{"formula": "Co3Pd(20-21) slab", "sg": "P6_3/mmc, #194", "xc": "r2SCAN", "γ_surf [J/m^2]": 2.18}
{"formula": "Hf2Nb2C3", "sg": "C2/m", "case": "(101) surface", "xc": "r2SCAN", "γ_surf [J/m^2]": 2.21}
{"formula": "La3CuGeSe7", "sg": "P63", "case": "(10-10) surface", "xc": "r2SCAN", "γ_surf [J/m^2]": 0.57}
{"formula": "Co2FeO4", "sg": "Imma", "case": "(110) surface", "xc": "r2SCAN", "γ_surf [J/m^2]": 1.31}
{"formula": "Ba5Ga6O14(221) slab", "sg": "Cmc2_1, #36", "xc": "r2SCAN", "remark": "perhaps lowered by a distortion", "γ_surf [J/m^2]": 0.86}
{"formula": "zircon gadolinium vanadate(100) slab", "xc": "r2SCAN", "γ_surf [J/m^2]": 0.62}
{"formula": "HfSi26C27(100) slab", "sg": "F-43m, #216", "xc": "r2SCAN", "remark": "may be polar", "γ_surf [J/m^2]": 3.51}
{"formula": "TmMoO4", "sg": "C2/c", "case": "(010) surface", "xc": "r2SCAN", "γ_surf [J/m^2]": 0.87}